{"formula": "TaSiP", "sg": "P4/nmm", "xc": "MACE-MPA-0 (machine-learned potential)", "volume [Å³ per atom]": 14.9}